DFT results

r2SCAN+rVV10 predicts that orthorhombic NaCu2NbS4(010) surface (Ama2) has an ionization potential of 5.21 eV.

r²SCAN predicts that tetragonal AgHg2InTe4(001) surface (I-42m) has an ionization potential of 5.26 eV.

r2SCAN+rVV10 predicts that tetragonal ordered Mg0.25Cd0.25Zn0.5Te(102) surface (I-42m) has an ionization potential of 5.61 eV.

r²SCAN gives orthorhombic Sr2Bi3(110) surface (Pnna) an ionization potential of 3.68 eV.